r2SCAN run on BaSrRu2Ge2 in P4mm, 99Ru Mössbauer spectroscopy finished: δ(Ru) relative to metallic Ru = -0.47 mm/s, nuclear quadrupole coupling constant of ruthenium = 0.56 mm/s, electric field gradient Vzz at Ru = 7.26 ×10²¹ V/m², ruthenium electric field gradient (EFG) asymmetry parameter = 0.05
r2SCAN run on Ni6RuPt in P4/mmm, 99Ru Mössbauer spectroscopy finished: δ(Ru) relative to metallic Ru = -0.08 mm/s, nuclear quadrupole coupling constant of ruthenium = 0.05 mm/s, electric field gradient Vzz at Ru = 0.63 ×10²¹ V/m², ruthenium electric field gradient (EFG) asymmetry parameter = 0.00
r2SCAN run on La3RuCu in C2/m, 99Ru Mössbauer spectroscopy finished: δ(Ru) relative to metallic Ru = 0.10 mm/s, nuclear quadrupole coupling constant of ruthenium = 0.89 mm/s, electric field gradient Vzz at Ru = 11.5 ×10²¹ V/m², ruthenium electric field gradient (EFG) asymmetry parameter = 0.41
r2SCAN run on LaRuIrSi2 in I-4m2, 99Ru Mössbauer spectrum finished: δ(Ru) relative to metallic Ru = -0.35 mm/s, nuclear quadrupole coupling constant of ruthenium = 0.02 mm/s, electric field gradient Vzz at Ru = 0.32 ×10²¹ V/m², ruthenium electric field gradient (EFG) asymmetry parameter = 0.00
r2SCAN run on Y3Ru in Cmcm, 99Ru Mössbauer spectroscopy finished: δ(Ru) relative to metallic Ru = 0.21 mm/s, nuclear quadrupole coupling constant of ruthenium = -0.39 mm/s, electric field gradient Vzz at Ru = -5.07 ×10²¹ V/m², ruthenium electric field gradient (EFG) asymmetry parameter = 0.45
r2SCAN+rVV10 run on TlAg2RuCl6 in R-3, 99Ru Mössbauer spectrum finished: δ(Ru) relative to metallic Ru = -0.64 mm/s, nuclear quadrupole coupling constant of ruthenium = 1.37 mm/s, electric field gradient Vzz at Ru = 17.7 ×10²¹ V/m², ruthenium electric field gradient (EFG) asymmetry parameter = 0.10
r2SCAN run on Zr5Ru in C2/m, 99Ru Mössbauer spectrum finished: δ(Ru) relative to metallic Ru = 0.02 mm/s, nuclear quadrupole coupling constant of ruthenium = -0.47 mm/s, electric field gradient Vzz at Ru = -6.04 ×10²¹ V/m², ruthenium electric field gradient (EFG) asymmetry parameter = 0.63
r2SCAN run on GdRu4B4 in I41/acd, 99Ru Mössbauer spectroscopy finished: δ(Ru) relative to metallic Ru = -0.22 mm/s, nuclear quadrupole coupling constant of ruthenium = -0.44 mm/s, electric field gradient Vzz at Ru = -5.66 ×10²¹ V/m², ruthenium electric field gradient (EFG) asymmetry parameter = 0.82
r2SCAN run on Ca2RuIr3Si4 in P-4m2, 99Ru Mössbauer spectroscopy finished: δ(Ru) relative to metallic Ru = -0.32 mm/s, nuclear quadrupole coupling constant of ruthenium = 0.66 mm/s, electric field gradient Vzz at Ru = 8.58 ×10²¹ V/m², ruthenium electric field gradient (EFG) asymmetry parameter = 0.00
r2SCAN run on Y3MgRu2 in P4/mmm, 99Ru Mössbauer spectroscopy finished: δ(Ru) relative to metallic Ru = -0.11 mm/s, nuclear quadrupole coupling constant of ruthenium = 0.16 mm/s, electric field gradient Vzz at Ru = 2.11 ×10²¹ V/m², ruthenium electric field gradient (EFG) asymmetry parameter = 0.00
r2SCAN run on RuRh4Pd in P4/mmm, 99Ru Mössbauer spectroscopy finished: δ(Ru) relative to metallic Ru = -0.04 mm/s, nuclear quadrupole coupling constant of ruthenium = -0.09 mm/s, electric field gradient Vzz at Ru = -1.17 ×10²¹ V/m², ruthenium electric field gradient (EFG) asymmetry parameter = 0.00